- Sr$_2$TaN$_3$ (Cmcm, No. 63): r2SCAN energy above the convex hull 50 meV atom⁻¹, E$_{coh}$ per atom 5.63 eV per atom, crystal density 6.82 g/cc, DFT+SOC formation energy -1.305 eV per atom
- LaCuZnAs$_2$ (P3m1, No. 156): r2SCAN r2SCAN E$_g$ w/o SOC 0.29 eV
- Nb$_3$MoSeS$_7$ (R3m, No. 160): r2SCAN+rVV10 Mo-site V$_{zz}$ -7.66 ×10²¹ V/m², electric field gradient asymmetry η at the molybdenum nucleus 0.00, magnitude of e²qQ/h at the Mo site 4.08 MHz, frequency of the uppermost Mo NQR line 1.22 MHz, Se-site V$_{zz}$ -11.1 ×10²¹ V/m², electric field gradient asymmetry η at the selenium nucleus 0.00
- MnNpTiO6 (P-31c): r2SCAN+U μ_0M_s 0.63 T
- Sc$_3$Ni$_{20}$B$_6$ (Fm-3m, No. 225): r2SCAN shear modulus of elasticity 93.6 GPa, Young's modulus of elasticity 246 GPa, Poisson's ratio 0.32, crystal density 7.79 g/cc, bulk modulus B 224 GPa, universal anisotropy index A^U 0.01
- V6W5Al (Immm): r2SCAN optical absorption per unit volume of a small spherical particle in water between 400 and 700 nm 11 μm²/μm³, optical absorption per unit volume of a small spherical particle in water between 700 and 1350 nm 3.4 μm²/μm³
- Nb3Rh3Pd2 (Immm): r2SCAN product of resistivity and electron mean free path along the least favourable axis 21.8 ×10⁻¹⁶ Ω m²
- Fr2Hg3Te2 (C2/m): r2SCAN+rVV10 average Bader volume of Fr 42.5 Å³, average Bader volume of Hg 32.6 Å³, average Bader volume of Te 48.6 Å³
- CaLaNi2P2 (P-3m1): r2SCAN ε$_2$^inter(3 eV) 8.0, ε$_2$^inter(5 eV) 6.2
- Ga2SnTe (I-42d): r2SCAN r2SCAN E$_g$ w/o SOC 0.38 eV
- AgBiP$_2$Se$_6$ (R-3, No. 148): r2SCAN+rVV10 shifted to the HSE06 gap calculated offset of the absorption onset above the band gap 0.18 eV, threshold energy for direct absorption of 10 per micrometer 2.44 eV, direct absorption coefficient at 589 nm 0.39 per μm, theoretical maximum power conversion efficiency of a 0.5 μm thick solar cell from direct absorption 17.9 %
- LiCoTiSe$_3$ (P2$_1$/m, No. 11): r2SCAN average Bader volume of Li 4.2 Å³, average Bader volume of Co 12.9 Å³, average Bader volume of Ti 9.9 Å³, average Bader volume of Se 32.3 Å³
- SrCu12 (I4/mmm): r2SCAN Sr-site V$_{zz}$ 0.81 ×10²¹ V/m², electric field gradient asymmetry η at the strontium nucleus 0.00, magnitude of e²qQ/h at the Sr site 6.00 MHz, frequency of the uppermost Sr NQR line 1.00 MHz
- TlGdSe$_2$ (R-3m, No. 166): r2SCAN+rVV10 selenium 4p occupation number per atom 4.6, mean energy of the filled selenium 4p states measured from the valence band edge -2.54 eV
- NiIr (C2/m, No. 12): r2SCAN K$_0$ 296 GPa
- LaYIr (C2/m, No. 12): r2SCAN product of resistivity and electron mean free path along the least favourable axis 18.0 ×10⁻¹⁶ Ω m²
- ScPtGe (Pnma, No. 62): r2SCAN (remark: metallic, and in good metals electrons carry most of the heat) carrier thermal conductivity at 300 K according to the Wiedemann–Franz law 23 W/mK, bulk-to-shear modulus ratio 2.78, longitudinal elastic wave velocity (v$_l$) 4.68 km/s, S-wave velocity V$_S$ 2.31 km/s, v$_m$ 2.59 km/s, θ$_{Debye}$ 298 K, minimum lattice thermal conductivity 0.77 W/mK
- Mg$_2$GeSe$_4$ (I-42m, No. 121): r2SCAN+rVV10 E$_f$ -0.93 eV per atom
- IrSnAs (P2$_1$/c, No. 14): r2SCAN average Bader volume of Ir 21.1 Å³, average Bader volume of Sn 20.5 Å³, average Bader volume of As 19.3 Å³
- Pb4ZrTi3O12 (I4mm): r2SCAN titanium 3d occupation number per atom 2.0, mean energy of the filled titanium 3d states measured from the valence band edge -3.47 eV, oxygen 2p occupation number per atom 4.9, mean energy of the filled oxygen 2p states measured from the valence band edge -2.72 eV
- LaNiO6Te (C2): r2SCAN+U shifted to the HSE06 gap calculated offset of the absorption onset above the band gap 0.15 eV, threshold energy for direct absorption of 10 per micrometer 2.75 eV, direct absorption coefficient at 589 nm 0.00 per μm, theoretical maximum power conversion efficiency of a 0.5 μm thick solar cell from direct absorption 8.4 %
- KV(CO$_3$)(PO$_4$) (P2$_1$, No. 4): r2SCAN+U K-site V$_{zz}$ -2.06 ×10²¹ V/m², electric field gradient asymmetry η at the potassium nucleus 0.57, magnitude of e²qQ/h at the K site 3.00 MHz, frequency of the uppermost K NQR line 1.58 MHz, V-site V$_{zz}$ 6.58 ×10²¹ V/m², electric field gradient asymmetry η at the vanadium nucleus 0.37
- Ca$_3$Ag$_3$In$_8$ (Immm, No. 71): r2SCAN product of resistivity and electron mean free path along the least favourable axis 32.3 ×10⁻¹⁶ Ω m²
- AgFeGe$_2$O$_6$ (C2/c, No. 15): HSE06 calculated minimum vertical gap between the valence and conduction bands 3.52 eV